Calculated properties

Compound, Symmetry, Case, Method, Result
Sr₂MnCoO₆, P4/mmm, -, MACE-MPA-0 (machine-learned potential), V/N 11.7 Å³/atom
Fe₅Co₃, C2/m, biaxially strained by +2.4% in the (001) plane, MEAM (force field), V/N 11.8 Å³/atom
ScCuCr₂S₄, P4/mmm, under an applied pressure of 5 GPa, RPBE, net magnetization 0.00 μB/atom
LiLaBi₂O₇, I4̄m2, +5.4% [100]/[001] shear strain, LDA, avg. NN distance rNN 2.116 Å; shortest La–neighbor distance in the first coordination shell 2.575 Å; longest La–X distance (X = first-shell neighbor) 2.877 Å